Calculated properties

Within r²SCAN with HSE06 band edges, Sr<sub>Si</sub> in zincblende SiC (remark: such peaks were too low in GaN) is found to have a PL peak position for radiative hole capture by the 0 charge state of 0.94 eV.
B on As's site in In3AlAs4 (space group P-43m) (an ordered alloy) was studied in r²SCAN+rVV10 with HSE06 band edges (remark: such peaks were too low in GaN), where its E<sub>em</sub> (radiative e⁻ capture, initial charge -1) equals 0.37 eV.
Sb<sub>Ge</sub> in cristobalite-like GeSe<sub>2</sub> (space group I-42d) was studied in r²SCAN+rVV10 with HSE06 band edges (remark: a charge may not be stable; such peaks were too low in GaN; this method missed its lab check on levels), where its E<sub>em</sub> (radiative e⁻ capture, initial charge 0) equals 0.84 eV.
Er<sub>Si</sub> in α-quartz SiO<sub>2</sub> (space group P3<sub>2</sub>21) was studied in r²SCAN with HSE06 band edges + a polaron self-interaction correction (remark: such peaks were too low in GaN; this method missed its lab check on levels), where its E<sub>em</sub> (radiative e⁻ capture, initial charge 0) equals 3.95 eV.
In<sub>Hf</sub> in polar orthorhombic HfO<sub>2</sub> (space group Pca2<sub>1</sub>) was studied in r²SCAN with HSE06 band edges + a polaron self-interaction correction (remark: a charge may not be stable; such peaks were too low in GaN; this method missed its lab check on levels), where its E<sub>em</sub> (radiative e⁻ capture, initial charge 0) equals 4.16 eV.
Within r²SCAN+rVV10 with HSE06 band edges, Fe<sub>Mo</sub> in 3R-MoS<sub>2</sub> (remark: such peaks were too low in GaN; this method missed its lab check on levels) is found to have an E<sub>em</sub> (radiative e⁻ capture, initial charge 0) of 0.68 eV.
Zn on La's site in hexagonal La2O3 (space group P-3m1) was studied in r²SCAN with HSE06 band edges (remark: such peaks were too low in GaN; this method missed its lab check on levels), where its E<sub>em</sub> (radiative e⁻ capture, initial charge 0) equals 2.81 eV.
Mo<sub>Ge</sub> in quartz-type GeO<sub>2</sub> was studied in r²SCAN with HSE06 band edges (remark: such peaks were too low in GaN), where its PL peak position for radiative hole capture by the +1 charge state equals 1.74 eV.
Within r²SCAN with HSE06 band edges + a polaron self-interaction correction, B on Zr's site in monoclinic ZrO2 (space group P21/c) (remark: such peaks were too low in GaN; this method missed its lab check on levels) is found to have an E<sub>em</sub> (radiative e⁻ capture, initial charge 0) of 2.94 eV.
Ti<sub>Al</sub> in Al<sub>7</sub>BN<sub>8</sub> (space group Cm) (ordered-alloy cell, site 4b, N coordination number 4, mean interatomic distance to these N atoms 1.90 Å) was studied in r²SCAN with HSE06 band edges (remark: such peaks were too low in GaN; this method missed its lab check on levels), where its PL peak position for radiative hole capture by the 0 charge state equals 2.59 eV.
As<sub>B</sub> in cubic BN was studied in r²SCAN with HSE06 band edges (remark: an unsure finite-size correction; such peaks were too low in GaN), where its PL peak position for radiative hole capture by the +1 charge state equals 2.62 eV.
Within r²SCAN+rVV10 with HSE06 band edges, Ta<sub>Cd</sub> in hexagonal CdS (remark: an unsure finite-size correction; such peaks were too low in GaN) is found to have an E<sub>em</sub> (radiative e⁻ capture, initial charge +3) of 0.93 eV.